DFT results

Q: What does r²SCAN+U give for Ba12V4O19 (C2/m)?
A: The log moment slope with log volume is 0.09 and the hydrostatic bulk modulus is 72.6 GPa.

Task: estimate the r2SCAN meta-GGA result for Ti2Bi (I4/mmm).
Answer: log moment slope with log volume 0.91 and hydrostatic bulk modulus 74.4 GPa

Task: estimate the r2SCAN meta-GGA result for Mn4Au2CN (P-3m1).
Answer: log moment slope with log volume 0.69 and hydrostatic bulk modulus 133 GPa

Task: estimate the r2SCAN meta-GGA result for V6CoGe (Pm-3).
Answer: log moment slope with log volume 7.54 and hydrostatic bulk modulus 196 GPa

Task: estimate the r2SCAN meta-GGA result for WPt6In (P4/mmm).
Answer: log moment slope with log volume 2.95 and hydrostatic bulk modulus 245 GPa

Q: What does r2SCAN meta-GGA give for Ca9Al4 (I4/m)?
A: The log moment slope with log volume is 0.88 and the hydrostatic bulk modulus is 28.7 GPa.

Q: What does r2SCAN meta-GGA give for Ti4Zn5Ga (C2/m)?
A: The log moment slope with log volume is 1.21 and the hydrostatic bulk modulus is 112 GPa.

Task: estimate the r2SCAN meta-GGA result for Sc6RuIn2 (P-62m).
Answer: log moment slope with log volume -1.30 and hydrostatic bulk modulus 70.7 GPa

Task: estimate the r2SCAN meta-GGA result for Sc6MgCo2 (Immm).
Answer: log moment slope with log volume 24.6 and hydrostatic bulk modulus 66.1 GPa

Q: What does r²SCAN+U give for AgNiPdO4 (Imma)?
A: The log moment slope with log volume is 1.50 and the hydrostatic bulk modulus is 146 GPa.

In the lab, Co (Fm-3m) shows a bulk modulus of 187 GPa (fcc).
Q: What does r2SCAN meta-GGA give for fcc cobalt?
A: The log moment slope with log volume is 0.45 and the hydrostatic bulk modulus is 209 GPa.

In experiments on CeS (Fm-3m), the bulk modulus is 82 GPa (static compression).
Task: estimate the r2SCAN meta-GGA result for rock-salt cerium monosulfide.
Answer: log moment slope with log volume 0.76 and hydrostatic bulk modulus 76.0 GPa

Q: What does r2SCAN meta-GGA give for Sc5O2 (C2/c)?
A: The log moment slope with log volume is 0.38 and the hydrostatic bulk modulus is 102 GPa.

Task: estimate the r2SCAN meta-GGA result for Fe5IrSi2 (P-4m2).
Answer: log moment slope with log volume 1.28 and hydrostatic bulk modulus 194 GPa

Task: estimate the r2SCAN meta-GGA result for Sc12PdIn3 (P4/mmm).
Answer: log moment slope with log volume 0.38 and hydrostatic bulk modulus 68.0 GPa

Task: estimate the r2SCAN meta-GGA result for La11Cu4Si6 (C2/m).
Answer: log moment slope with log volume 1.72 and hydrostatic bulk modulus 56.9 GPa